| Crystal | System | Functional | Remark | Electronic contribution to the mean static polarizability [Å³] |
|---|---|---|---|---|
| gaseous SnMe4 | name: tetramethyltin | ωB97M-V without VV10//ωB97X-D3(BJ) | not checked against measurements | 13.8 |
| gaseous GaF(OH)2 | name: fluorodihydroxogallium | ωB97M-V without VV10//ωB97X-D3(BJ) | not checked against measurements | 5.09 |
| gaseous InMe3 | name: trimethylindium (TMIn) | ωB97M-V without VV10//ωB97X-D3(BJ) | not checked against measurements | 11.6 |
| gaseous TaH3 | name: tantalum trihydride | ωB97M-V without VV10//ωB97X-D3(BJ) | not checked against measurements | 8.15 |
| gaseous SiCl3(OSiH3) | name: trichloro(siloxy)silane | ωB97M-V without VV10//ωB97X-D3(BJ) | not checked against measurements | 13.5 |
| gaseous GeMe3(OtBu) | name: (tert-butoxy)trimethylgermane | ωB97M-V without VV10//ωB97X-D3(BJ) | not checked against measurements | 18.1 |
| gaseous Si(NSi2H6) | name: (disilylamido)silicon | ωB97M-V without VV10//ωB97X-D3(BJ) | not checked against measurements | 14.3 |
| gaseous SiMe2(OMe)2 | name: dimethoxydimethylsilane | ωB97M-V without VV10//ωB97X-D3(BJ) | not checked against measurements | 12.3 |
| gaseous HfH(iPr)3 | name: hydridotriisopropylhafnium | ωB97M-V without VV10//ωB97X-D3(BJ) | not checked against measurements | 23.7 |
| gaseous AlBr | name: aluminium monobromide | ωB97M-V without VV10//ωB97X-D3(BJ) | not checked against measurements | 9.08 |
| gaseous SiH | name: silylidyne radical | ωB97M-V without VV10//ωB97X-D3(BJ) | not checked against measurements | 6.24 |
| gaseous SF | name: sulfur monofluoride | ωB97M-V without VV10//ωB97X-D3(BJ) | not checked against measurements | 3.31 |